Simulation summary

orthorhombic Bi$_2$WO$_7$ (Fmm2)
functional: r2SCAN+rVV10
max. atomic moment: 0.58 μB
saturation magnetization: 0.00 T
magnitude of the spin polarisation of the Fermi-level density of states: 0.00 %
energetic preference for ferromagnetism over the lowest-lying alternative ordering: -7 meV per magnetic atom

rhombohedral CrMoO$_3$ (R3c)
functional: r²SCAN
max. atomic moment: 2.20 μB
saturation magnetization: 0.00 T
energetic preference for ferromagnetism over the lowest-lying alternative ordering: -177 meV per magnetic atom

triclinic NiTiSiO$_5$ (P1)
functional: r2SCAN+U
max. atomic moment: 1.69 μB
saturation magnetization: 0.00 T
energetic preference for ferromagnetism over the lowest-lying alternative ordering: -2 meV per magnetic atom

monoclinic Fe$_2$(P$_2$O$_7$)Cl$_2$ (C2)
functional: HSE06
max. atomic moment: 3.89 μB
saturation magnetization: 0.00 T
energetic preference for ferromagnetism over the lowest-lying alternative ordering: -10 meV per magnetic atom

triclinic TaNb$_2$Se$_5$ (P1)
functional: r2SCAN+rVV10
remark: the magnetic order is undecided
max. atomic moment: 0.18 μB
saturation magnetization: 0.00 T
magnitude of the spin polarisation of the Fermi-level density of states: 55 %
energetic preference for ferromagnetism over the lowest-lying alternative ordering: 0.0 meV per magnetic atom

tetragonal Mn$_3$Al$_5$ (I4/mmm)
functional: r²SCAN
max. atomic moment: 3.16 μB
saturation magnetization: 0.29 T
magnitude of the spin polarisation of the Fermi-level density of states: 24 %
energetic preference for ferromagnetism over the lowest-lying alternative ordering: -41 meV per magnetic atom

monoclinic Ca$_3$La$_{12}$Ni$_5$N$_{15}$ (P2)
functional: r²SCAN
remark: the magnetic order is undecided
max. atomic moment: 0.65 μB
saturation magnetization: 0.06 T
magnitude of the spin polarisation of the Fermi-level density of states: 81 %
energetic preference for ferromagnetism over the lowest-lying alternative ordering: 2 meV per magnetic atom

tetragonal YThFe$_4$B$_4$ (P4/mmm)
functional: r²SCAN
remark: the magnetic order is undecided
max. atomic moment: 1.64 μB
saturation magnetization: 0.00 T
magnitude of the spin polarisation of the Fermi-level density of states: 0.00 %
energetic preference for ferromagnetism over the lowest-lying alternative ordering: -4 meV per magnetic atom

trigonal Sr$_3$WCr$_2$MnCu$_2$ (P-3m1)
functional: r²SCAN
max. atomic moment: 3.94 μB

monoclinic Ba$_5$C$_2$F$_2$ (P2$_1$/m)
functional: r²SCAN
remark: the magnetic order is undecided
max. atomic moment: 0.11 μB
saturation magnetization: 0.02 T
magnitude of the spin polarisation of the Fermi-level density of states: 9 %

tetragonal Ni$_8$Sn (I4/mmm)
functional: r²SCAN
max. atomic moment: 0.66 μB
saturation magnetization: 0.47 T
magnitude of the spin polarisation of the Fermi-level density of states: 60 %
energetic preference for ferromagnetism over the lowest-lying alternative ordering: 26 meV per magnetic atom

Cu2FeSc3O7 (R3m)
functional: HSE06
max. atomic moment: 3.82 μB
saturation magnetization: 0.00 T
energetic preference for ferromagnetism over the lowest-lying alternative ordering: -231 meV per magnetic atom

monoclinic Zn$_2$Ni$_2$O$_5$ (C2/m)
functional: r2SCAN+U
max. atomic moment: 1.66 μB
energetic preference for ferromagnetism over the lowest-lying alternative ordering: -1.7 meV per magnetic atom

tetragonal CuCrTiO$_4$ (P4$_1$22)
functional: r2SCAN+U
max. atomic moment: 2.42 μB
saturation magnetization: 0.00 T
energetic preference for ferromagnetism over the lowest-lying alternative ordering: -12 meV per magnetic atom

triclinic Ni$_3$Mo$_2$N$_4$ (P-1)
functional: r²SCAN
remark: the magnetic order is undecided
max. atomic moment: 1.38 μB
saturation magnetization: 0.03 T
magnitude of the spin polarisation of the Fermi-level density of states: 0.00 %

hexagonal Ti$_5$NiSb$_3$ (P6$_3$/mcm)
functional: r²SCAN
remark: the magnetic order is undecided
max. atomic moment: 0.19 μB
saturation magnetization: 0.00 T
magnitude of the spin polarisation of the Fermi-level density of states: 0.00 %
energetic preference for ferromagnetism over the lowest-lying alternative ordering: 0.0 meV per magnetic atom